Calculated properties

Q: What does HSE06 on r2SCAN geometries give for an O atom (bonded to 2 In, 1 Ga and 1 Zn; 3.53 Å from the defect) at two interstitial H from a split H2 (charge 0; as one H on metal and a hydroxyl; the metals nearest to either H are Zn at 1.9 Å, In at 1.9 Å, Ga at 2.4 Å, In at 2.5 Å and Zn at 3.2 Å) in reduced-density amorphous InGaZnO4 (ρ = 4.75 g cm⁻³) (remark: such values missed their lab check; a learned potential made the glass)?
A: The NQCC C_Q for ¹⁷O is 2.06 MHz.

Task: estimate the r2SCAN with semicore states result for an O atom (bonded to 2 In and 1 Ga at 1.81 to 2.22 Å) in amorphous In-Ga oxide (In:Ga = 1:2) (defect-free, quenched sample 6) (remark: such values missed their lab check; a learned potential made the glass).
Answer: NQCC C_Q for ¹⁷O 5.56 MHz

Task: estimate the r²SCAN result for an O atom (bonded to 3 Ga; 3.23 Å from the defect) at interstitial H (charge -1; as H on metal; nearest metals Ga at 1.7 Å, Ga at 1.8 Å, Ga at 2.8 Å, Ga at 3.0 Å and Ga at 3.6 Å) in amorphous Ga-Zn mixed oxide with a molar Ga-to-Zn ratio of 5:1 (remark: such values missed their lab check; a learned potential made the glass; usually not the lowest form at this charge; includes a lasting rearrangement of the glass).
Answer: NQCC C_Q for ¹⁷O 4.84 MHz and asymmetry ηQ of the quadrupole coupling tensor 0.47

Task: estimate the r²SCAN result for an O atom (bonded to 3 Ga; 2.88 Å from the defect) at interstitial H (charge +1; as a hydroxyl; nearest metals Ga at 2.3 Å, Ga at 2.6 Å, Ga at 2.7 Å, Ga at 2.7 Å and Ga at 2.9 Å) in amorphous Ga2O3 (remark: such values missed their lab check; a learned potential made the glass).
Answer: NQCC C_Q for ¹⁷O 6.02 MHz and asymmetry ηQ of the quadrupole coupling tensor 0.23

Task: estimate the HSE06 on r2SCAN geometries result for an O atom (bonded to 2 In and 1 Ga; to 2 In, 1 Ga and 1 Zn without the defect; 3.23 Å from the defect) at an O vacancy with one H 3.4 Å away (charge -1; as H on metal; the missing O was bonded to 2 In, 1 Ga and 1 Zn; the metals nearest to the vacant site are In at 1.5 Å, In at 1.8 Å, In at 2.6 Å, In at 2.8 Å and Ga at 3.4 Å) in amorphous oxide with a metal composition of In:Ga:Zn = 2:3:1 (remark: such values missed their lab check; a learned potential made the glass; metals trap two of the electrons, and in HSE06 such forms are almost never as stable as charge +1).
Answer: NQCC C_Q for ¹⁷O 4.33 MHz

Task: estimate the r2SCAN with semicore states result for an O atom (bonded to 3 In at 2.04 to 2.15 Å) in amorphous In-Zn oxide (In:Zn = 2:1) (defect-free, quenched sample 3) (remark: such values missed their lab check; a learned potential made the glass).
Answer: NQCC C_Q for ¹⁷O 2.74 MHz

Task: estimate the r2SCAN with semicore states result for an O atom (bonded to 3 In at 2.10 to 2.15 Å) in amorphous oxide with a metal composition of In:Ga:Zn = 3:1:1 (undefected host, quenched structure no. 8) (remark: such values missed their lab check; a learned potential made the glass).
Answer: NQCC C_Q for ¹⁷O 3.21 MHz

Q: What does LAK on r2SCAN geometries give for an O atom (neighbours Ga at 1.79 Å (which has 4 O), In at 2.04 Å (5 O), In at 2.27 Å (4 O); 3.27 Å from the defect) at an O vacancy (charge 0; the missing O was bonded to 2 In and 1 Ga; nearest metals In at 1.7 Å, In at 1.9 Å, Ga at 2.0 Å, In at 3.6 Å and In at 3.8 Å) in amorphous In-Ga oxide (In:Ga = 2:1) (remark: such values missed their lab check; a learned potential made the glass)?
A: The NQCC C_Q for ¹⁷O is 3.77 MHz and the asymmetry ηQ of the quadrupole coupling tensor is 0.79.

Task: estimate the LAK on r2SCAN geometries result for an O atom (bonded to 2 Ga and 1 Zn; 2.74 Å from the defect) at interstitial H (charge -1; as H on metal; nearest metals Zn at 1.6 Å, Zn at 1.7 Å, Ga at 3.2 Å, Ga at 3.2 Å and Ga at 3.5 Å) in amorphous Ga-Zn oxide (Ga:Zn = 1:1) (remark: such values missed their lab check; a learned potential made the glass; usually not the lowest form at this charge; includes a lasting rearrangement of the glass).
Answer: NQCC C_Q for ¹⁷O 5.06 MHz

Task: estimate the LAK on r2SCAN geometries result for an O atom (neighbours Ga at 1.88 Å (which has 4 O), Ga at 1.88 Å (4 O), Zn at 2.04 Å (3 O); 3.13 Å from the defect) at an O vacancy with one H 2.4 Å away (charge -1; as H on metal; the missing O was bonded to 1 Ga and 3 Zn; the metals nearest to the vacant site are Zn at 1.6 Å, Ga at 1.8 Å, Zn at 2.0 Å, Zn at 2.5 Å and Zn at 3.5 Å) in amorphous Ga-Zn mixed oxide with a molar Ga-to-Zn ratio of 1:2 (remark: such values missed their lab check; a learned potential made the glass; metals trap two of the electrons, and in HSE06 such forms are almost never as stable as charge +1).
Answer: NQCC C_Q for ¹⁷O 4.24 MHz and asymmetry ηQ of the quadrupole coupling tensor 0.65

Task: estimate the r²SCAN result for an O atom (of a hydroxyl; neighbours Ga at 1.92 Å (which has 4 O), Zn at 2.05 Å (3 O), Zn at 2.28 Å (5 O); H at 1.008 Å; 1.01 Å from the defect) at interstitial H (charge -1; as a hydroxyl; nearest metals Ga at 2.3 Å, Zn at 2.4 Å, Ga at 2.5 Å, Ga at 2.5 Å and Zn at 2.7 Å) in amorphous Ga-Zn mixed oxide with a molar Ga-to-Zn ratio of 2:1 (remark: such values missed their lab check; a learned potential made the glass; metals trap two of the electrons; includes a lasting rearrangement of the glass; the sign means little, as η is near 1).
Answer: NQCC C_Q for ¹⁷O 3.61 MHz and asymmetry ηQ of the quadrupole coupling tensor 0.96

Q: What does LAK on r2SCAN geometries give for an O atom (bonded to 2 In and 2 Zn; 3.68 Å from the defect) at an O vacancy holding one H (charge +1; as H on metal; the missing O was bonded to 1 In, 1 Ga and 1 Zn; nearest metals Ga at 1.8 Å, Zn at 2.3 Å, In at 2.6 Å, Ga at 3.2 Å and Zn at 3.3 Å) in amorphous oxide with a metal composition of In:Ga:Zn = 1:2:1 (remark: such values missed their lab check; a learned potential made the glass)?
A: The NQCC C_Q for ¹⁷O is 0.99 MHz.

Task: estimate the HSE06 on r2SCAN geometries result for an O atom (bonded to 3 In and 1 Ga; 2.77 Å from the defect) at an O vacancy holding two H (charge 0; as two H on metals; the missing O was bonded to 3 In and 1 Ga; nearest metals In at 2.1 Å, Ga at 2.2 Å, In at 2.4 Å, In at 2.4 Å and Ga at 3.7 Å) in amorphous oxide with a metal composition of In:Ga:Zn = 3:2:1 (remark: such values missed their lab check; a learned potential made the glass).
Answer: NQCC C_Q for ¹⁷O -2.13 MHz

Task: estimate the r²SCAN result for an O atom (bonded to 4 In; 2.76 Å from the defect) at interstitial H (charge -1; as H on metal; nearest metals Zn at 1.7 Å, In at 1.9 Å, In at 2.3 Å, In at 3.1 Å and In at 3.4 Å) in amorphous In-Zn mixed oxide with a molar In-to-Zn ratio of 5:1 (remark: such values missed their lab check; a learned potential made the glass; usually not the lowest form at this charge).
Answer: NQCC C_Q for ¹⁷O -1.06 MHz and asymmetry ηQ of the quadrupole coupling tensor 0.19

Q: What does r²SCAN give for an O atom (bonded to 2 In and 2 Zn; 2.81 Å from the defect) at interstitial H (charge -1; as H on metal; nearest metals Zn at 1.7 Å, Ga at 1.8 Å, In at 2.6 Å, Ga at 3.0 Å and Zn at 3.0 Å) in amorphous oxide with a metal composition of In:Ga:Zn = 2:1:3 (remark: such values missed their lab check; a learned potential made the glass; usually not the lowest form at this charge)?
A: The NQCC C_Q for ¹⁷O is -3.17 MHz and the asymmetry ηQ of the quadrupole coupling tensor is 0.57.

Q: What does r2SCAN with semicore states give for an O atom (bonded to 2 In and 1 Ga at 1.92 to 2.17 Å) in amorphous In-Ga oxide (In:Ga = 3:1) (defect-free, quenched sample 5) (remark: such values missed their lab check; a learned potential made the glass)?
A: The NQCC C_Q for ¹⁷O is 2.87 MHz.